Computed values

formula  space group  system  method  remark  result
clean (110) surface of tungsten  -  B atom (bonded to 3 Cl, and to 3 W of the surface) of intact adsorbed BCl3, coverage 0.88 per nm²  r2SCAN+rVV10  at best metastable, as a reacted form is lower  d(B–Cl) 1.89 Å; shortest B–W bond length to the surface 2.38 Å; longest B–W bond length to the surface 2.60 Å; height z (z = 0 at the top heavy atom of the adsorbate-free surface) 2.0 Å
surface reaction Ta(HF)NF* → TaNF* + HF* on the N termination of ε-phase TaN(10-11)  -  -  RPBE//rev-vdW-DF2  freeing the products takes more than this barrier; a reactant or product has no intact minimum  Ea from the adsorbed reactant 0.15 eV
SiFN(CH3)2 adsorbed on the Si-terminated NbSi2(10-12) surface  -  -  RPBE//rev-vdW-DF2  the same calculation in rev-vdW-DF2 missed its lab check  ΔE_form against gas-phase CH4, NH3, SiH4, HF and H2 0.66 eV
reaction AlH3(N(CH3)3)* → AlH2(N(CH3)3)* + H* on Al-terminated θ-CuAl2(001) precovered with 2.2 dmap per nm²  -  1.83 nm² cell, dmap: 1-dimethylamino-2-propoxide  RPBE//rev-vdW-DF2  the surface itself rearranges; the saddle has no imaginary mode on a rigid slab; the reactant is unbound in this method, so this means little  Ea from the adsorbed reactant 0.60 eV
W replacing Hf near the interface of an amorphous HfO2 layer on amorphous InGa3Zn2O8  -  0.6 Å into the amorphous HfO2 from interface 2, at a site bonded to 6 O  hybrid DFT (HSE06)  one site in one model  net magnetic moment (spin only) in charge state 0 2 μ_B; nearest-neighbor distance of the W atom, to O, charge state 0 1.943 Å; Q(W) from IAO analysis, charge state 0 1.58 e; maximum on-site spin moment from Hirshfeld partitioning, on W, charge state 0 1.50 μ_B
aqueous-phase conversion of [SbF4(OH)2]⁻ to [SbF5(OH)]⁻ by HF with release of H2O  -  -  ωB97M-V/SMD//B3LYP-D4 with 12 explicit outer waters plus a DLPNO-CCSD(T) correction found without them  not checked against measurements, and ωB97M-V/SMD's mean absolute error on binding constants is 1.8 log units  decimal logarithm of the equilibrium constant K at 25 °C -1.0
rutile-type TiO2 with 2 substitutional La on the Ti sublattice and 1 vacancy on the O sublattice per 8-formula-unit cell  -  lowest arrangement found, (101) film clamped to the lattice of SnO2, space group P1, the ideal rutile cell's axes  DFT (LDA)  not checked against measurements; the rutile cell is probably only metastable; the rutile cell is partly reconstructed; for one orientation of the dopants  lattice parameter a 4.978 Å; unit cell parameter b 4.737 Å; lattice parameter c 3.146 Å; volume per f.u. 36.09 Å³; largest departure of a unit-cell angle from 90° 11.3 deg
an interstitial O2 molecule in amorphous In-Ga-Zn oxide (In:Ga:Zn = 1:2:1)  -  at a site beside a void where it rests at charge 0 as a triplet O2 molecule, with O bonded to In at 2.59 Å, and O bonded to In at 2.45 Å, Fermi level at the conduction band minimum, against O2 gas  DD-PBE0  a learned potential made the glass; not checked against measurements, and a related check on crystals missed; without dispersion; one site in one model  energy required to form the defect in charge state 0 0.72 eV; energy required to form the defect in charge state -2 -2.09 eV
asymmetric 40.5° grain boundary (5 -14 3)/(-5 -13 6) (Σ23) in fcc Rh  -  -  PBEsol + Landauer transport  the same calculation in r2SCAN missed its lab check  areal resistance 0.431 fΩ m²; mean reflection coefficient for electrons arriving from the (5 -14 3) grain 50.5 %; mean reflection coefficient for electrons arriving from the (-5 -13 6) grain 49.9 %; G/A (Landauer) 1.164 ×10¹⁵ S/m²
amorphous InGaZnO4 (cooled at 270 K/ps)  -  O atom (of a hydroxyl; neighbours Ga at 1.97 Å (which has 5 O), In at 2.22 Å (6 O), In at 2.48 Å (6 O); H at 0.978 Å; 0.98 Å from the defect) at an O vacancy holding two H (charge +2; as one H on metal and a hydroxyl; the missing O was bonded to 2 In and 2 Zn; nearest metals Zn at 1.7 Å, Zn at 1.9 Å, In at 2.9 Å, In at 3.4 Å and Ga at 3.5 Å)  HSE06 ΔSCF on r2SCAN geometries  a learned potential made the glass; includes a lasting rearrangement of the glass; without the cell's charged background, about 0.2 eV higher per unit of positive charge  core-electron binding energy shift ΔCEBE of O 1s from the O mean in the defect-free film 1.53 eV
gaseous TaCl2(NMe2)  -  name: dichloro(dimethylamido)tantalum  ωB97M-V//ωB97X-D3(BJ)  not checked against measurements; a ground state's spin is unsure  anion vertical electron detachment energy (VEDE) 1.09 eV
a-Si3N4 with an areal density of 4.3 per nm² for NH2 and 4.3 per nm² for NH  -  reaction N-H* + HfCp(NMe2)3 → N-Hf(C5H5)(NMe2)2* + HNMe2 (HfCp(NMe2)3 = (cyclopentadienyl)tris(dimethylamido)hafnium) at a full inhibitor layer of 2,2,6,6-tetramethyl-3,5-heptanedione (enol) (bound by Hthd + NH2* → C11H19O2* + NH3; 1.7 per nm²), 1.16 nm² cell, gas at 10 Pa  transition-state theory on ωB97M-V//r2SCAN+rVV10  not checked against measurements; from a constrained structure, not a true saddle; its edge-sharing tetrahedra may be unusually reactive; one patch of a glass that a learned potential made; the slab has a lower form; with estimated vibrations  Arrhenius activation energy at 250 °C, relative to the adsorbed state 7.11 eV; base-10 logarithm of the unimolecular rate constant from the adsorbed state in s⁻¹ at 250 °C -57.5; log10 of the reactive sticking probability at 250 °C -69.5
monoclinic HfO2  #14  Si-Si pair (Si(Hf)–Si(Hf)), charge 0, atom: O with 1 Si at 1.68 Å and 2 Hf at 2.33 to 2.53 Å, 1.7 Å from the defect  DFT (r2SCAN)  -  ground-state q_Bader(O) -1.52 e; change in O Bader charge relative to the perfect crystal -0.17 e
SiO2 glass with six Si atoms per OH group (represented by Si36O75H6)  -  reaction Si-O + HF → Si-F + H-O of one molecule with one Si-O bond, at one 1.62 Å bond picked for a low product, with the attacked Si bonded to 4 O, and the leaving O to 2 Si at an angle of 138° to the bond, with the molecule beside it, before it reacts  r2SCAN+rVV10  the glass is a bond-switching model  internuclear distance r between the attacked silicon and the leaving oxygen 1.62 Å; distance of the molecule's fluorine atom from the attacked silicon atom 3.63 Å; F–H distance (F from the molecule, H the transferred atom) 0.95 Å; leaving O–transferred H separation 3.77 Å
GaAs (F-43m) with Se on 1.56% of the As sites (3.4×10²⁰ cm⁻³)  -  periodic array of neutral dopants, at the undoped r2SCAN lattice, no spin-orbit coupling  DFT (r2SCAN)  the same calculation in HSE06 missed its lab check  calculated bandgap shift of the undoped host with the same number of added electrons and a uniform compensating background -0.002 eV
a-In–Ga–Zn–O with cation ratio In:Ga:Zn = 2:1:2  -  O atom (neighbours Zn at 1.93 Å (which has 5 O), Zn at 1.95 Å (4 O), Zn at 1.97 Å (4 O)), defect-free, quenched sample 4, 1 eV broadening, energy scale calibrated to ZnO's measured peak  r2SCAN with half a core hole  such values missed their lab check; a learned potential made the glass  onset energy of the oxygen K-edge NEXAFS spectrum at the 0.25 Mb level 531.54 eV; E_centroid (O K-edge XAS, 528–548 eV) 538.08 eV; O K-edge NEXAFS peak position (1st of 2) 535.0 eV; O K-edge NEXAFS peak energy (2nd peak out of 2) 544.6 eV